Calculated properties

According to DFT (r2SCAN), the (100) facet of ZrCoSi3 [Cmmm] (7.6 Å thick layer) has a workfunction of 4.6 eV.

At the rev-vdW-DF2 level, the (010) facet of Ca2PtAu [Amm2] (5.8 Å thick layer) shows a workfunction of 3.3 eV.

At the SCAN+rVV10 level, the (110) surface of YSc4Hf [Amm2] (8.3 Å film) shows a workfunction of 3.3 eV.

At the DFT (LDA) level, the (110) facet of VPt3Zn2 [P4/mmm] (7.8 Å thick layer) shows a workfunction of 4.7 eV.

According to DFT (PBEsol), the (101) facet of HfTi2Ge2 [P4/mbm] (12.2 Å thick layer) has a workfunction of 3.8 eV.

According to DFT (LDA), the (10-10) surface of NiIn6Bi2 [P-62m] (20.6 Å film) has a workfunction of 4.2 eV.

According to WC, the (10-10) facet of RuIr [P-3m1] (7.0 Å thick layer) has a workfunction of 5.2 eV.

According to r²SCAN+SOC, the (110) surface of Sc4Ru3Si [P4/mmm] (6.9 Å film) has a workfunction of 4.2 eV.

According to DFT (LDA), the (110) facet of ZrTa5Nb4 [P4/mmm] (9.3 Å thick layer) has a workfunction of 4.3 eV.

According to hybrid DFT (HSE06), the (100) facet of Ti4Nb2CN5 [C2/m] (9.1 Å thick layer) has a workfunction of 3.0 eV.

At the DFT (r2SCAN) level, the (101) surface of Ni3InAl2 [P4/mmm] (11.1 Å film) shows a workfunction of 4.2 eV.

At the HISS level, the (110) facet of Sc5Ru4Rh [P4/mmm] (6.7 Å thick layer) shows a workfunction of 4.3 eV.

According to DFT (PBEsol), the (101) facet of Fe2PtPdNi2 [P4/mmm] (5.1 Å thick layer) has a workfunction of 4.7 eV.

At the vdW-DF3-opt2 level, the (010) facet of La2NiAu2 [C2/m] (8.0 Å thick layer) shows a workfunction of 3.6 eV.

According to hybrid DFT (HSE06), a (100) slab of ScGeO (thickness ≈ 7 Å, indices referred to the ordered cell, Bi substituted for the outermost Sc) (remark: doubtful) has a workfunction of 4.3 eV.

At the vdW-DF-C09 level, a (10-10) slab of Ag5Al (~9 Å slab cut parallel to {11-20} of the hexagonal parent structure, with Li occupying the outermost Ag sites) shows a workfunction of 2.4 eV.